Computed values

Crystal	Space group	Case	Method	Remark	Formation energy [eV]
germanium nitride (Ge3N4)	P31c	neutral nitrogen monovacancy (site 3 of 4), 28-atom supercell, Ge-rich conditions	DFT (r2SCAN)	doubtful	2.8